Calculated properties

polar o-phase (Pca21) HfO2 (101) film with 8 layers of metal ions and vacuum on both sides, c as the polar axis, biaxial strain of +3%, no adsorbates
functional: r2SCAN+rVV10
remark: the same calculation in HSE06 missed its lab check; it may have no barrier to the lower form; only metastable; the k-mesh can miss a band edge
IP (bulk VBM, P⁺ surface): 5.85 eV
ionisation potential from the bulk valence band maximum at the negatively polarised face: 7.30 eV